Relaxed structures from a DFT study of ZnEt2 adsorbed on hydroxylated monoclinic ZrO2(001), with 7.5 bridging OH per nm²

They can include metastable forms and reference structures, such as a clean host or a free molecule. Learned potentials proposed many of the starting structures, and made any amorphous part.

A slab (C4H26O72ZnZr32), relaxed in r2SCAN+rVV10 with the first 36 atoms held:
135
Lattice="10.2553 0 0 0 10.4642 0 0 0 36" pbc="T T F"
H 3.344 1.965 5.001
H 8.471 1.965 5.001
H 3.344 7.197 5
H 8.47 7.197 5.002
O 3.894 1.322 5.456
O 9.021 1.323 5.457
O 3.893 6.554 5.456
O 9.021 6.554 5.457
H 0.603 0.282 5.557
H 5.73 0.278 5.562
H 0.602 5.511 5.561
H 5.73 5.51 5.561
O 4.349 3.903 5.783
O 9.478 3.904 5.783
O 4.349 9.136 5.783
O 9.477 9.136 5.783
O 1.222 0.825 6.076
O 6.349 0.824 6.078
O 1.222 6.057 6.077
O 6.349 6.056 6.077
Zr 3.026 5.014 6.702
Zr 8.153 5.014 6.702
Zr 3.026 10.246 6.702
Zr 8.154 10.246 6.702
Zr 5.121 2.435 6.93
Zr 10.249 2.435 6.93
Zr 5.122 7.667 6.93
Zr 10.249 7.667 6.93
O 1.74 3.493 7.247
O 6.868 3.492 7.246
O 1.74 8.725 7.247
O 6.868 8.724 7.247
O 3.649 1.244 8.036
O 8.777 1.244 8.037
O 3.649 6.476 8.036
O 8.777 6.476 8.037
O 4.068 3.924 8.338
O 9.196 3.924 8.338
O 4.067 9.156 8.344
O 9.197 9.156 8.34
O 0.864 1.635 8.84
O 5.989 1.637 8.844
O 0.863 6.868 8.84
O 5.991 6.869 8.839
Zr 2.496 2.8 9.24
Zr 7.624 2.799 9.239
Zr 2.493 8.033 9.244
Zr 7.624 8.033 9.241
Zr 4.759 0.225 9.678
Zr 9.891 0.223 9.676
Zr 4.758 5.457 9.673
Zr 9.885 5.457 9.673
O 1.307 4.277 9.997
O 6.435 4.277 9.995
O 1.313 9.511 10.004
O 6.44 9.515 9.994
O 3.188 1.339 10.631
O 8.318 1.336 10.629
O 3.188 6.571 10.629
O 8.317 6.571 10.626
O 3.656 3.882 10.921
O 8.782 3.88 10.922
O 3.658 9.115 10.94
O 8.791 9.113 10.927
O 0.412 0.935 11.561
O 5.532 0.932 11.565
O 0.409 6.172 11.554
O 5.534 6.168 11.553
Zr 2.091 4.997 11.874
Zr 7.217 4.992 11.874
Zr 2.098 10.229 11.891
Zr 7.219 10.221 11.88
Zr 4.346 2.424 12.311
Zr 9.464 2.414 12.31
Zr 4.35 7.65 12.317
Zr 9.484 7.657 12.311
O 0.856 3.573 12.695
O 5.989 3.573 12.696
O 0.89 8.791 12.698
O 6.011 8.779 12.679
O 2.771 1.299 13.233
O 7.881 1.294 13.221
O 2.766 6.531 13.226
O 7.91 6.524 13.217
O 3.2 3.983 13.5
O 8.332 3.977 13.506
O 8.348 9.211 13.514
O 3.232 9.218 13.553
O 5.063 1.772 14.318
O 10.19 1.757 14.297
O 5.099 6.958 14.301
O 10.226 6.976 14.312
Zr 1.692 2.795 14.593
Zr 6.84 2.791 14.621
Zr 1.714 8.019 14.622
Zr 6.86 7.995 14.596
Zr 3.82 0.239 14.89
Zr 8.905 0.231 14.877
Zr 8.941 5.444 14.858
Zr 3.805 5.45 14.857
O 0.515 4.428 15.439
O 0.455 9.604 15.421
O 5.614 9.597 15.373
O 5.622 4.417 15.454
O 2.369 1.295 15.766
O 7.567 1.333 15.779
O 2.509 6.582 15.8
O 7.621 6.551 15.786
H 1.126 4.967 15.972
H 6.243 4.973 15.96
H 1.02 10.125 16.016
H 6.177 10.062 16.015
O 2.955 3.874 16.077
O 8.089 3.897 16.085
O 8.03 9.139 16.099
O 2.909 9.177 16.167
H 3.551 3.265 16.524
H 8.602 3.254 16.582
H 3.46 8.503 16.578
H 8.569 8.507 16.582
H 5.136 1.244 16.849
H 10.201 1.563 16.876
Zn 2.715 0.656 17.817
C 4.665 1.012 17.822
C 10.181 1.507 17.976
H 5.399 9.428 18.11
H 9.139 1.338 18.269
H 4.769 1.973 18.346
H 0.205 2.511 18.311
H 0.52 9.908 18.262
H 6.589 0.192 18.512
C 0.894 0.446 18.507
C 5.519 10.425 18.543
H 0.906 0.49 19.6
H 5.228 10.346 19.592

A slab (C4H26O72ZnZr32), relaxed in r2SCAN+rVV10 with the first 36 atoms held:
135
Lattice="10.2553 0 0 0 10.4642 0 0 0 36" pbc="T T F"
H 3.344 1.965 5.001
H 8.471 1.965 5.001
H 3.344 7.197 5
H 8.47 7.197 5.002
O 3.894 1.322 5.456
O 9.021 1.323 5.457
O 3.893 6.554 5.456
O 9.021 6.554 5.457
H 0.603 0.282 5.557
H 5.73 0.278 5.562
H 0.602 5.511 5.561
H 5.73 5.51 5.561
O 4.349 3.903 5.783
O 9.478 3.904 5.783
O 4.349 9.136 5.783
O 9.477 9.136 5.783
O 1.222 0.825 6.076
O 6.349 0.824 6.078
O 1.222 6.057 6.077
O 6.349 6.056 6.077
Zr 3.026 5.014 6.702
Zr 8.153 5.014 6.702
Zr 3.026 10.246 6.702
Zr 8.154 10.246 6.702
Zr 5.121 2.435 6.93
Zr 10.249 2.435 6.93
Zr 5.122 7.667 6.93
Zr 10.249 7.667 6.93
O 1.74 3.493 7.247
O 6.868 3.492 7.246
O 1.74 8.725 7.247
O 6.868 8.724 7.247
O 3.649 1.244 8.036
O 8.777 1.244 8.037
O 3.649 6.476 8.036
O 8.777 6.476 8.037
O 4.069 3.924 8.34
O 9.196 3.925 8.341
O 4.069 9.156 8.337
O 9.196 9.156 8.338
O 0.862 1.638 8.842
O 5.99 1.638 8.842
O 0.861 6.87 8.845
O 5.99 6.869 8.841
Zr 2.495 2.802 9.242
Zr 7.623 2.801 9.241
Zr 2.497 8.032 9.239
Zr 7.624 8.032 9.24
Zr 4.756 0.225 9.673
Zr 9.886 0.224 9.673
Zr 4.761 5.456 9.675
Zr 9.89 5.455 9.678
O 1.315 4.285 9.996
O 6.443 4.284 9.995
O 1.309 9.512 9.993
O 6.436 9.512 9.993
O 3.187 1.339 10.628
O 8.316 1.338 10.627
O 3.189 6.569 10.63
O 8.316 6.569 10.634
O 3.663 3.881 10.929
O 8.789 3.881 10.93
O 3.656 9.112 10.919
O 8.783 9.112 10.921
O 0.404 0.931 11.559
O 5.532 0.934 11.556
O 0.405 6.16 11.569
O 5.537 6.165 11.559
Zr 2.099 4.993 11.887
Zr 7.221 4.992 11.882
Zr 2.091 10.225 11.874
Zr 7.219 10.23 11.869
Zr 4.35 2.424 12.313
Zr 9.484 2.423 12.312
Zr 4.34 7.647 12.309
Zr 9.469 7.651 12.312
O 0.894 3.543 12.678
O 6.021 3.543 12.678
O 0.859 8.8 12.689
O 5.991 8.803 12.69
O 2.773 1.296 13.221
O 7.902 1.296 13.22
O 2.762 6.532 13.228
O 7.884 6.527 13.239
O 3.229 3.992 13.526
O 8.357 3.985 13.525
O 3.202 9.213 13.499
O 8.329 9.214 13.502
O 5.093 1.74 14.311
O 10.219 1.75 14.319
O 5.072 6.993 14.292
O 10.18 7.001 14.312
Zr 1.734 2.777 14.609
Zr 6.848 2.775 14.604
Zr 1.703 8.016 14.608
Zr 6.83 8.028 14.588
Zr 3.807 0.21 14.855
Zr 8.934 0.223 14.855
Zr 3.787 5.476 14.905
Zr 8.936 5.454 14.879
O 0.502 4.408 15.375
O 5.615 4.382 15.381
O 0.486 9.648 15.449
O 5.638 9.655 15.433
O 2.493 1.322 15.789
O 7.615 1.329 15.792
O 2.38 6.538 15.773
O 7.556 6.55 15.802
H 1.095 4.981 15.898
H 6.256 10.219 15.934
H 6.194 4.908 15.957
H 1.112 10.199 15.952
O 2.927 3.9 16.106
O 8.048 3.915 16.119
O 2.95 9.116 16.064
O 8.071 9.117 16.082
H 8.668 8.519 16.541
H 8.575 3.247 16.567
H 3.469 3.25 16.562
H 4.901 6.967 16.681
H 3.408 8.512 16.655
H 10.03 6.845 16.929
H 9.76 5.269 17.701
H 4.79 5.507 17.678
C 5.084 6.566 17.692
C 9.927 6.332 17.899
Zn 7.03 6.712 17.932
H 0.661 6.411 18.359
H 3.137 7.242 18.456
C 8.795 6.927 18.736
C 4.204 7.322 18.692
H 4.46 8.386 18.729
H 8.992 7.988 18.932
H 8.79 6.451 19.722
H 4.339 6.936 19.704

A slab (C4H26O72ZnZr32), relaxed in r2SCAN+rVV10 with the first 36 atoms held:
135
Lattice="10.2553 0 0 0 10.4642 0 0 0 36" pbc="T T F"
H 3.344 1.965 5.001
H 8.471 1.965 5.001
H 3.344 7.197 5
H 8.47 7.197 5.002
O 3.894 1.322 5.456
O 9.021 1.323 5.457
O 3.893 6.554 5.456
O 9.021 6.554 5.457
H 0.603 0.282 5.557
H 5.73 0.278 5.562
H 0.602 5.511 5.561
H 5.73 5.51 5.561
O 4.349 3.903 5.783
O 9.478 3.904 5.783
O 4.349 9.136 5.783
O 9.477 9.136 5.783
O 1.222 0.825 6.076
O 6.349 0.824 6.078
O 1.222 6.057 6.077
O 6.349 6.056 6.077
Zr 3.026 5.014 6.702
Zr 8.153 5.014 6.702
Zr 3.026 10.246 6.702
Zr 8.154 10.246 6.702
Zr 5.121 2.435 6.93
Zr 10.249 2.435 6.93
Zr 5.122 7.667 6.93
Zr 10.249 7.667 6.93
O 1.74 3.493 7.247
O 6.868 3.492 7.246
O 1.74 8.725 7.247
O 6.868 8.724 7.247
O 3.649 1.244 8.036
O 8.777 1.244 8.037
O 3.649 6.476 8.036
O 8.777 6.476 8.037
O 4.069 3.924 8.341
O 9.194 3.924 8.344
O 4.069 9.156 8.338
O 9.196 9.156 8.338
O 0.864 1.635 8.838
O 5.991 1.636 8.84
O 0.862 6.868 8.842
O 5.991 6.867 8.84
Zr 2.495 2.8 9.241
Zr 7.621 2.801 9.244
Zr 2.496 8.031 9.239
Zr 7.624 8.032 9.24
Zr 4.757 0.225 9.673
Zr 9.886 0.225 9.673
Zr 4.763 5.455 9.676
Zr 9.887 5.457 9.678
O 1.311 4.28 9.997
O 6.44 4.279 10.003
O 1.307 9.509 9.996
O 6.434 9.509 9.997
O 3.189 1.339 10.626
O 8.316 1.338 10.629
O 3.191 6.569 10.628
O 8.316 6.571 10.63
O 3.663 3.881 10.929
O 8.786 3.883 10.94
O 3.655 9.113 10.922
O 8.784 9.115 10.921
O 0.409 0.939 11.552
O 5.537 0.94 11.554
O 0.407 6.167 11.563
O 5.54 6.168 11.56
Zr 2.092 4.989 11.882
Zr 7.224 4.996 11.89
Zr 2.091 10.225 11.875
Zr 7.218 10.229 11.874
Zr 4.355 2.424 12.313
Zr 9.48 2.418 12.317
Zr 4.337 7.646 12.31
Zr 9.473 7.656 12.309
O 0.88 3.554 12.687
O 6.016 3.559 12.698
O 0.859 8.809 12.697
O 5.985 8.805 12.695
O 2.781 1.293 13.219
O 7.896 1.298 13.225
O 2.755 6.526 13.221
O 7.898 6.53 13.231
O 3.221 3.979 13.519
O 3.205 9.209 13.507
O 8.328 9.215 13.5
O 8.358 3.984 13.551
O 5.101 1.739 14.31
O 10.229 1.724 14.301
O 5.064 6.988 14.298
O 10.193 7 14.312
Zr 1.731 2.767 14.603
Zr 6.842 2.785 14.621
Zr 1.711 8.025 14.618
Zr 6.821 8.025 14.593
Zr 3.812 0.213 14.859
Zr 8.934 0.218 14.857
Zr 3.779 5.465 14.882
Zr 8.947 5.47 14.885
O 0.479 4.359 15.392
O 5.582 4.365 15.422
O 5.638 9.654 15.442
O 0.49 9.642 15.459
O 2.5 1.327 15.788
O 7.638 1.35 15.799
O 7.505 6.527 15.768
O 2.44 6.573 15.777
H 1.035 4.83 16.036
H 6.143 4.87 16.032
H 1.107 10.183 15.984
H 6.249 10.19 15.977
O 2.901 3.915 16.108
O 2.956 9.134 16.089
O 8.078 9.107 16.077
O 8.037 3.946 16.165
H 8.678 8.494 16.514
H 3.447 3.279 16.579
H 8.596 3.275 16.571
H 3.473 8.486 16.576
H -0.001 6.493 16.839
H 5.077 6.687 16.87
Zn 7.869 5.873 17.826
C 9.815 6.254 17.823
C 5.013 6.59 17.966
H 0.126 5.378 18.162
H 3.98 6.317 18.209
H 5.75 4.58 18.282
H 5.183 7.605 18.341
H 9.616 8.36 18.447
C 6.053 5.609 18.512
C 10.153 7.45 18.733
H 0.965 7.693 18.719
H 6.059 5.668 19.604
H 9.874 7.243 19.768

A slab (C4H26O72ZnZr32), relaxed in r2SCAN+rVV10 with the first 36 atoms held:
135
Lattice="10.2553 0 0 0 10.4642 0 0 0 36" pbc="T T F"
H 3.344 1.965 5.001
H 8.471 1.965 5.001
H 3.344 7.197 5
H 8.47 7.197 5.002
O 3.894 1.322 5.456
O 9.021 1.323 5.457
O 3.893 6.554 5.456
O 9.021 6.554 5.457
H 0.603 0.282 5.557
H 5.73 0.278 5.562
H 0.602 5.511 5.561
H 5.73 5.51 5.561
O 4.349 3.903 5.783
O 9.478 3.904 5.783
O 4.349 9.136 5.783
O 9.477 9.136 5.783
O 1.222 0.825 6.076
O 6.349 0.824 6.078
O 1.222 6.057 6.077
O 6.349 6.056 6.077
Zr 3.026 5.014 6.702
Zr 8.153 5.014 6.702
Zr 3.026 10.246 6.702
Zr 8.154 10.246 6.702
Zr 5.121 2.435 6.93
Zr 10.249 2.435 6.93
Zr 5.122 7.667 6.93
Zr 10.249 7.667 6.93
O 1.74 3.493 7.247
O 6.868 3.492 7.246
O 1.74 8.725 7.247
O 6.868 8.724 7.247
O 3.649 1.244 8.036
O 8.777 1.244 8.037
O 3.649 6.476 8.036
O 8.777 6.476 8.037
O 4.068 3.924 8.338
O 9.196 3.924 8.337
O 4.071 9.157 8.339
O 9.195 9.157 8.344
O 0.861 1.637 8.844
O 5.989 1.64 8.845
O 0.863 6.869 8.84
O 5.988 6.872 8.844
Zr 2.496 2.799 9.239
Zr 7.624 2.801 9.24
Zr 2.496 8.033 9.24
Zr 7.621 8.035 9.244
Zr 4.764 0.222 9.677
Zr 9.887 0.225 9.679
Zr 4.756 5.456 9.674
Zr 9.886 5.457 9.672
O 1.308 4.277 9.994
O 6.437 4.281 9.993
O 1.314 9.516 9.992
O 6.447 9.52 9.998
O 3.19 1.336 10.629
O 8.314 1.339 10.633
O 3.188 6.571 10.625
O 8.314 6.57 10.629
O 3.653 3.88 10.92
O 8.784 3.88 10.918
O 3.665 9.112 10.923
O 8.788 9.115 10.94
O 0.403 0.93 11.568
O 5.534 0.927 11.57
O 0.405 6.166 11.553
O 5.53 6.162 11.559
Zr 2.089 4.992 11.873
Zr 7.219 4.999 11.87
Zr 2.092 10.22 11.878
Zr 7.228 10.23 11.893
Zr 4.332 2.414 12.309
Zr 9.471 2.423 12.312
Zr 9.478 7.65 12.316
Zr 4.359 7.66 12.309
O 0.859 3.573 12.697
O 5.986 3.567 12.688
O 0.888 8.773 12.673
O 6.038 8.767 12.676
O 2.748 1.295 13.222
O 7.896 1.301 13.239
O 2.785 6.524 13.216
O 7.894 6.533 13.226
O 3.203 3.979 13.503
O 8.325 3.988 13.493
O 3.224 9.214 13.507
O 8.368 9.226 13.557
O 5.047 1.775 14.303
O 10.18 1.776 14.325
O 5.094 6.988 14.322
O 10.227 6.955 14.298
Zr 1.71 2.792 14.621
Zr 6.812 2.797 14.581
Zr 1.735 7.991 14.588
Zr 6.847 8.018 14.621
Zr 3.776 0.236 14.876
Zr 8.947 0.236 14.908
Zr 3.815 5.445 14.856
Zr 8.933 5.448 14.853
O 5.651 4.438 15.433
O 0.492 9.592 15.364
O 5.609 9.642 15.361
O 0.491 4.417 15.459
O 2.434 1.339 15.782
O 7.437 1.262 15.758
O 2.49 6.548 15.783
O 7.628 6.564 15.799
H 6.208 10.274 15.803
H 6.266 4.999 15.94
H 1.116 4.977 15.956
H 1.054 10.053 16.009
O 8.092 3.846 16.064
O 2.961 3.9 16.08
O 2.915 9.13 16.086
O 8.035 9.165 16.164
H 8.722 3.257 16.491
H 3.457 3.252 16.59
H 3.436 8.49 16.579
H 8.584 8.5 16.59
H 0.091 1.242 16.767
H 5.112 2.026 17.154
H 4.607 0.341 17.408
C 9.841 1.058 17.729
Zn 7.862 0.871 17.806
C 4.925 1.259 17.917
H 0.179 9.439 18.088
H 10.002 2.023 18.233
H 1.444 0.137 18.468
H 4.054 1.587 18.496
C 0.362 10.439 18.492
C 6.166 0.994 18.771
H 6 0.112 19.396
H 6.298 1.825 19.474
H 0.054 10.411 19.54

A slab (C4H26O72ZnZr32), relaxed in r2SCAN+rVV10 with the first 36 atoms held:
135
Lattice="10.2553 0 0 0 10.4642 0 0 0 36" pbc="T T F"
H 3.344 1.965 5.001
H 8.471 1.965 5.001
H 3.344 7.197 5
H 8.47 7.197 5.002
O 3.894 1.322 5.456
O 9.021 1.323 5.457
O 3.893 6.554 5.456
O 9.021 6.554 5.457
H 0.603 0.282 5.557
H 5.73 0.278 5.562
H 0.602 5.511 5.561
H 5.73 5.51 5.561
O 4.349 3.903 5.783
O 9.478 3.904 5.783
O 4.349 9.136 5.783
O 9.477 9.136 5.783
O 1.222 0.825 6.076
O 6.349 0.824 6.078
O 1.222 6.057 6.077
O 6.349 6.056 6.077
Zr 3.026 5.014 6.702
Zr 8.153 5.014 6.702
Zr 3.026 10.246 6.702
Zr 8.154 10.246 6.702
Zr 5.121 2.435 6.93
Zr 10.249 2.435 6.93
Zr 5.122 7.667 6.93
Zr 10.249 7.667 6.93
O 1.74 3.493 7.247
O 6.868 3.492 7.246
O 1.74 8.725 7.247
O 6.868 8.724 7.247
O 3.649 1.244 8.036
O 8.777 1.244 8.037
O 3.649 6.476 8.036
O 8.777 6.476 8.037
O 4.068 3.924 8.341
O 9.196 3.924 8.339
O 4.068 9.156 8.34
O 9.196 9.156 8.341
O 0.862 1.637 8.843
O 5.991 1.635 8.84
O 0.863 6.869 8.842
O 5.991 6.867 8.841
Zr 2.494 2.801 9.242
Zr 7.624 2.799 9.239
Zr 2.496 8.033 9.242
Zr 7.623 8.03 9.241
Zr 4.759 0.225 9.675
Zr 9.887 0.224 9.676
Zr 4.757 5.457 9.675
Zr 9.889 5.455 9.676
O 1.31 4.278 10.002
O 6.435 4.277 9.997
O 1.311 9.512 9.999
O 6.436 9.509 9.998
O 3.187 1.338 10.629
O 8.318 1.338 10.625
O 3.187 6.57 10.629
O 8.318 6.569 10.627
O 3.657 3.881 10.929
O 8.786 3.88 10.922
O 3.66 9.114 10.928
O 8.785 9.113 10.928
O 0.406 0.933 11.565
O 5.535 0.937 11.556
O 0.407 6.165 11.563
O 5.535 6.17 11.558
Zr 2.097 4.997 11.886
Zr 7.216 4.992 11.875
Zr 2.094 10.227 11.881
Zr 7.216 10.223 11.877
Zr 4.342 2.419 12.314
Zr 9.476 2.424 12.31
Zr 4.352 7.657 12.316
Zr 9.476 7.652 12.312
O 0.871 3.566 12.7
O 5.994 3.563 12.696
O 0.873 8.795 12.692
O 6.003 8.798 12.702
O 2.763 1.304 13.225
O 7.9 1.289 13.214
O 2.777 6.536 13.227
O 7.893 6.526 13.22
O 3.214 3.992 13.521
O 8.334 3.974 13.499
O 3.213 9.223 13.515
O 8.341 9.204 13.522
O 5.077 1.741 14.307
O 10.192 1.769 14.331
O 5.088 6.989 14.314
O 10.211 6.987 14.312
Zr 1.712 2.787 14.62
Zr 6.842 2.776 14.599
Zr 1.716 8.013 14.609
Zr 6.853 8.003 14.623
Zr 8.944 5.44 14.85
Zr 3.791 0.225 14.88
Zr 8.938 0.214 14.857
Zr 3.807 5.455 14.888
O 0.506 4.428 15.443
O 5.633 4.393 15.428
O 0.503 9.65 15.435
O 5.65 9.686 15.454
O 2.402 1.29 15.775
O 7.566 1.286 15.768
O 2.426 6.532 15.778
O 7.655 6.568 15.785
H 6.29 10.368 15.762
H 1.129 5.019 15.909
H 1.124 10.248 15.896
H 6.222 4.878 16.03
O 2.959 3.877 16.094
O 8.072 3.879 16.075
O 2.979 9.104 16.093
O 8.079 9.127 16.122
H 8.674 8.466 16.49
H 3.502 3.251 16.581
H 8.598 3.253 16.578
H 3.478 8.419 16.552
H 5.225 6.807 16.735
H 5.1 1.507 16.892
C 5.158 7.115 17.787
C 4.924 1.386 17.971
Zn 5.62 9.012 17.951
H 3.876 1.107 18.104
H 4.109 6.974 18.078
H 7.1 6.274 18.309
H 6.924 0.665 18.353
H 5.053 2.39 18.394
C 5.895 0.366 18.572
H 5.768 5.157 18.579
C 6.061 6.21 18.637
H 5.794 0.373 19.663
H 6.025 6.492 19.692
